DFT results

We ran DFT-HSE06 on tetragonal BeZnS2 (space group I-42d) and found that its volume is 16.9 Å³/atom.
When BaLa6In (space group P4/mmm) is calculated with DFT-r2SCAN, the net magnetic moment is 0.00 μB/atom.
When monoclinic RuFeP8 (space group C2) (temperature: 300) is calculated with DFT-r2SCAN, the lattice thermal conductivity in its best direction at 300 K by the Boltzmann equation in r2SCAN is 42.88 W/(m K), the mean lattice thermal conductivity with one isotope of each element at 300 K by the Boltzmann equation in r2SCAN is 39.68 W/(m K), the share of the heat-carrying phonons' scattering that is by four-phonon collisions at 300 K by the Boltzmann equation in r2SCAN is 2.7 %, the free path beyond which half of the heat is carried at 300 K by the Boltzmann equation in r2SCAN is 114.8 nm, the lattice thermal conductivity along a at 300 K by the Boltzmann equation in r2SCAN is 42.36 W/(m K) and the lattice thermal conductivity along b at 300 K by the Boltzmann equation in r2SCAN is 37.03 W/(m K).
We ran DFT-r2SCAN on cubic Zr6YN8 (space group Fm-3m) and found that its net magnetic moment is 0.00 μB/atom.